DFT (LDA) gives an ordered Cd<sub>0.4</sub>Zn<sub>0.6</sub>Se(100) slab [I-4m2] (8.2 Å thick) a theoretical minimum direct band gap of 1.426 eV.
rVV10 predicts that a two-dimensional crystal of AgBrCl [Cm] (3-layer slab) (remark: doubtful) has an electron work function of 6.5 eV.
r2SCAN+rVV10 gives TiNb2Mo [Fm-3m] an electronic DOS in a window of about ±0.4 eV centered on the Fermi energy of 1.348 states/eV per atom.
DFT-r2SCAN predicts that the (110) surface plane of titanium rhodium sulfide (Ti<sub>2</sub>RhS<sub>4</sub>) [C2/m] (9.7 Å thick) has an average distance from each atom to its closest neighbor of 2.345 Å, a slab thickness between the outermost nuclei of 9.111 Å and a separation of the closest pair of atoms of 2.272 Å.
DFT-r2SCAN predicts that cesium tin oxide (Cs<sub>2</sub>Sn<sub>2</sub>O<sub>3</sub>) [R-3m] has an a-axis length of 6.245 Å and a c-axis lattice parameter of 16.33 Å.
DFT-PBEsol gives the (110) surface plane of Sc-Pd-Cu compound Sc<sub>2</sub>PdCu [P4/mmm] (9.2 Å thick) a surface energy γ of 1.4 J/m2.
PBEsol0 predicts that a neutral sulfur monovacancy (2-fold site) in ThP<sub>2</sub>S<sub>6</sub> [P4<sub>2</sub>/m] (36-atom supercell) has a theoretical largest gap near E<sub>F</sub> of 3.802 eV and a theoretical gap between the highest occupied and lowest unoccupied levels of 3.802 eV.
DFT-r2SCAN predicts that a tin dopant on an indium site in Zr-Ir-In compound ZrIr<sub>2</sub>In [I4/mmm] (1 in every 8 substituted) has an electronic DOS in a window of about ±0.4 eV centered on the Fermi energy of 0.246 states/eV per atom.
DFT-HSE06 predicts that P substituting for S in TiNb3S6 [P6322] (1 in 24) has an electronic DOS in a window of about ±0.4 eV centered on the Fermi energy of 0.117 states/eV per atom, a spin polarisation in the vicinity of the Fermi level of 17.25 %, a total spin moment m<sub>s</sub> of the cell of 3.002 μB and a maximum site-projected spin moment of 0.864 μB.
BLYP predicts that a germanium dopant on an aluminum site in Ca-Zn-Al compound Ca<sub>4</sub>Zn<sub>2</sub>Al [R-3m] (1 in every 4 substituted) (remark: doubtful: it includes the strain energy of another functional's geometry) has a substitution energy E<sub>sub</sub> of -0.6 eV.
SCAN+rVV10 predicts that an ordered In<sub>0.25</sub>Al<sub>0.75</sub>As<sub>0.75</sub>Sb<sub>0.25</sub>(11-20) slab [R3m] (8.4 Å thick) has an electron affinity χ of 4.1 eV.
HSE12s gives a Ga<sub>2</sub>CuAsTe<sub>2</sub>(100) slab [I-4m2] (8.3 Å thick) a theoretical E<sub>g</sub> of 0.7 eV.
DFT-HSE06 gives the (100) surface plane of Hf-Cu-In compound Hf<sub>2</sub>CuIn [I4/mmm] (6.6 Å thick) a theoretical E<sub>g</sub> of 0.0 eV.
MS0 predicts that an ordered Mg<sub>0.5</sub>Cd<sub>0.5</sub>O(010) slab [Pmmn] (9.0 Å thick) has an electron affinity χ of 3.3 eV.
DFT-r2SCAN gives the (100) surface of Fe2ZnAl [I-4m2] (5.4 Å film) an electron work function of 4.4 eV.
DFT-HSE06 predicts that the (110) surface of In2AsBi [I-42d] (6.9 Å film) has a valence band maximum below the vacuum level of 4.7 eV.